Calculated properties

Crystal & Symmetry & System & Theory & Remark & Result \\
\hline
one Fe atom on a free-standing graphene monolayer with a divacancy and 4 substitutional N at its rim & - & - & RPBE on r2SCAN+rVV10 geometries & the same calculation in r2SCAN+rVV10 missed its lab check & binding energy (at its deepest site, against the free atom, positive if bound) 6.35 eV; energy relative to an adatom on the pristine sheet (at its deepest site) -6.37 eV \\
4H-SiC & No. 186 & B_C-O_C complex, most stable configuration of each charge state & HSE06 & its two charges lie on unlike sites or axes; a charge isn't stable at this strain; not checked against measurements & transition level above the valence band top at -2% biaxial strain in the (001) plane (0/-1) 2.328 eV \\
amorphous multicomponent oxide with In, Ga and Zn cations in a mole ratio of 1:1:2 & - & Ga atom (bonded to 4 O; 3.15 Å from the defect) at interstitial H (charge -1; as a hydroxyl; nearest metals In at 2.5 Å, In at 2.6 Å, In at 2.8 Å, Zn at 2.8 Å and Ga at 3.0 Å) & r2SCAN & not checked against measurements; a learned potential made the glass; metals trap two of the electrons, and in HSE06 such forms are almost never as stable as charge +1; includes a lasting rearrangement of the glass; without the cell's charged background, about 0.2 eV higher per unit of positive charge; with the core hole its sign may differ & initial-state Ga 1s binding-energy shift (relative to its element's mean in the defect-free film) -0.25 eV; initial-state Ga 1s binding-energy shift (relative to the same atom without the defect) 0.18 eV \\
amorphous SiO2 with 4.1 OH per nm² & - & Si atom (in SiH2; bonded to 2 H, and to O and Si of the surface) of reacted SiH2 (inserted into a surface Si-O bond), coverage 0.69 per nm² & r2SCAN on r2SCAN+rVV10 geometries & one small patch, and a learned potential made the glass; the surface is metastable, as it has a lower form; other products may be lower & Bader charge of Si (ground state) 2.15 e; Bader charge of Si (with the core hole, counting its charge) 1.27 e; adsorbate's gain of Bader electrons with the core hole (which overstates the charge transfer) 1.01 \\
CaPt5 & No. 191 & - & PBEsol + Boltzmann transport & the same calculation in r2SCAN missed its lab check & electron mean free path at 295 K, as ρλ over the phonon-limited resistivity (along a) 7.16 nm; electron mean free path at 295 K, as ρλ over the phonon-limited resistivity (along c) 6.82 nm; current-weighted electron mean free path at 295 K (along a) 7.97 nm; current-weighted electron mean free path at 295 K (along c) 7.52 nm \\
molecule of N2 occupying an interstice in an amorphous oxide of In and Ga in the atomic ratio 2:1 & - & average over void-adjacent sites, E_F = E_C, referenced to gas-phase N2 & HISS & a learned potential made the glass; not checked against measurements; without dispersion & formation energy (charge 0) 1.67 eV \\
bare Co(0001) & - & tetrakis(dimethylamido)zirconium adsorbed, 0.84 nm² cell & r2SCAN+rVV10 & crowded by its periodic images & molecular adsorption energy (negative if bound) -2.76 eV \\
MgO(100) at zero adsorbate coverage & - & reaction MgCl2(PMe3)* + PMe3(g) → MgCl2(PMe3)2* at a top Mg atom (originally bonded to 5 O), 1.41 nm² surface cell & rev-vdW-DF2//r2SCAN+rVV10 & not checked against measurements; a state may be metastable & reaction energy of the ligand's uptake -0.47 eV \\